| Formula | Space group | Functional | Calculated fundamental gap including spin–orbit effects [eV] |
|---|---|---|---|
| Nb₃CSb | Cmcm | DFT-r2SCAN | 0.00 |
| Cs2Sc2Bi2S | I4/mmm | DFT-HSE06 | 0.00 |
| La2PtAs2 | P63/mmc | DFT-HSE06 | 0.00 |
| Cu₃Pt₁₂Mo | P4/mmm | DFT-r2SCAN | 0.00 |
| ZrTe2 | P63mc | DFT-HSE06 | 0.00 |
| InGaBi | I4mm | r²SCAN+rVV10 | 0.00 |
| SnAu₆Cu₂ | C2/m | DFT-r2SCAN | 0.00 |
| Ag₄Hf₃ | I4/mmm | DFT-r2SCAN | 0.00 |